compound, space group, case, method, remark, result
Co3Ga2Al2, R-3m, -, r2SCAN, -, shear modulus 79 GPa; Young's modulus 199 GPa
intermetallic BaAu₂Bi₂, P2₁/m, "neutral Bi monovacancy, Bi-rich", r2SCAN+rVV10, -, formation energy 0.89 eV
NiAsO3, P1, -, HSE06, -, calculated least direct gap 4.40 eV
Sr₆Cu₃N₅ (strontium copper nitride), P4₂mc, -, r2SCAN, -, bulk modulus 67 GPa
HgCu₂PbTeS₃, Cm, -, r2SCAN, -, density 6.49 g/cm³; energy above competing phases 126 meV/atom; cohesive energy 3.01 eV/atom; states at Fermi level 0.26 per eV per atom
Mg₃NiO₄ (magnesium nickel oxide), Pm3̄m, -, r2SCAN+U, -, lowest optical vibration at Γ 226 cm⁻¹
GaCuTeSe, I2₁2₁2₁, P-on-Te substitution, a hydrogen-like model (on r2SCAN+rVV10's band mass), a hydrogen-like estimate, "defect's acceptor level, above the valence-band top 0.03 eV; defect's deepest level, from the nearer band edge 0.03 eV"
Al₂LiTe₃I, Cm, -, r2SCAN+rVV10, -, shear modulus 12 GPa; Young's modulus 31 GPa